DFT results

amorphous InGaZnO4 (a-InGaZnO4), O atom (neighbours Zn at 1.98 Å (which has 4 O), In at 2.08 Å (5 O), In at 2.13 Å (4 O), Ga at 2.32 Å (4 O); 2.23 Å from the defect) at an O vacancy (charge 0; the missing O was bonded to 1 In, 2 Ga and 1 Zn; nearest metals Ga at 1.5 Å, Ga at 1.7 Å, Zn at 2.2 Å, In at 2.4 Å and Ga at 3.5 Å) by DFT-r2SCAN (remark: such values missed their lab check; a learned potential made the glass) => ¹⁷O C_Q 4.18 MHz, quadrupolar asymmetry 0.42